{"compound": "Al-doped ZnO (P63mc, 1.39% of Zn sites substituted, 5.9×10²⁰ cm⁻³)", "system": "periodic arrangement of neutral dopant atoms, cell size and shape as in the undoped r2SCAN bulk", "method": "DFT-r2SCAN", "remark": "not checked against measurements", "average linear lattice expansion if the cell were free to relax [%]": -0.011, "c-axis lattice strain upon cell relaxation [%]": 0.036, "strain ⊥ c expected on cell optimisation [%]": -0.034, "lattice strain Δa/a0 normalised by the number of dopant atoms per unit volume [Å³]": -0.18, "theoretical ΔEg from dopant-induced strain only [eV]": 0.000}
{"compound": "monoclinic zirconium oxide", "system": "N interstitial (N_i), charge +2, spin 1/2, about C1 symmetry, nucleus: Zr with 7 O at 2.02 to 2.26 Å and 1 N at 2.61 Å, 2.61 Å from the atom with the most spin", "method": "DFT-HSE06", "remark": "the isotropic part is numerically unsure by about 3 MHz; the isotropic part lacks core polarization", "A(⁹¹Zr) principal value (smallest in magnitude) [MHz]": -6.97, "A(⁹¹Zr) principal value (middle in magnitude) [MHz]": -8.04, "zirconium-91 principal hyperfine coupling (largest in magnitude) [MHz]": -10.4}
{"compound": "SiO2(101) (α-cristobalite, 4.9 Si–CH3 nm⁻²)", "system": "C atom (in C5H8O2; bonded to H and 2 C) of reacted acetylacetone (enol) (turned into C6H11O2 (with CH3 from the slab, on Si)), coverage 0.61 × 10¹⁴ cm⁻²", "method": "r²SCAN on r²SCAN+rVV10 geometries", "remark": "other products may be lower", "atoms-in-molecules (AIM) charge on C in the ground state [e]": 0.20, "QTAIM charge of C in the presence of the core hole, including the hole's charge [e]": -1.23, "increase in the adsorbate's Bader electron population with the core hole (an overestimate of the charge transfer)": 0.21}
{"compound": "*HCOOH → *COOH + *H on CO*-precovered Rh(111), 9.9 CO* nm⁻²", "system": "in-plane cell area 1.01 nm²", "method": "rev-vdW-DF2", "remark": "this method missed its lab check on clean surfaces' barriers; the clean surface's value is doubtful", "difference in gas-referenced transition-state energy between the covered and clean surfaces (covered − clean) [eV]": 0.63}
{"compound": "dimer-reconstructed Si(100)-(2×1) surface with each dimer atom capped by one Cl", "system": "etch step (*Si)2(*SiCl)GeCl + Cl2(g) → (*Si)2GeCl2 + *SiCl2 (Cl2 breaking the Ge-Si dimer bond; Ge in place of the reacting Si atom), surface area of 1.18 nm² per cell", "method": "RPBE//r²SCAN+rVV10", "remark": "not checked against measurements", "adsorption energy of the reactant in the initial state, negative when bound [eV]": 0.12, "reaction energy with the separated reactants as the zero of energy [eV]": 0.26, "ΔE (separated reactants → product, best site) [eV]": 0.07}
{"compound": "neodymium-doped HfO2, monoclinic P21/c polymorph, 18.8% cation-site substitution, 4.69% of O sites vacant as compensation", "system": "σ = 0, single SQS configuration, Hf26Nd6O61", "method": "DFT (LDA)", "εr^S (static, mean)": 18.4, "lowest eigenvalue of the clamped static dielectric tensor": 16.2, "second-largest principal static permittivity at constant strain": 18.5, "largest eigenvalue of the static dielectric tensor at fixed strain": 20.6}
{"compound": "an isolated pair of neutral F and Ar atoms", "system": "lowest electronic state found, relative to the separate atoms", "method": "scalar-relativistic LDA", "remark": "not checked against measurements", "interatomic potential energy U(r) at r = 2.4 Å [eV]": -0.477}
{"compound": "the gas-phase dissociative ionization e⁻ + Ni(CO)(PF3) → Ni(PF3) + CO⁺ + 2 e⁻", "method": "PBE0-D3(BJ)//ωB97X-D3(BJ)", "remark": "not checked against measurements", "thermodynamic threshold (T = 0 K) [eV]": 15.93}